Calculated properties

formula, space group, functional, result
trigonal CaB2O3F2, P31m, r2SCAN, enthalpy of formation -3.13 eV per atom
rhombohedral Li2Ge2Te3, R-3m, r²SCAN+rVV10, volumetric mass density 5.18 g/cc; E_coh per atom 3.14 eV per atom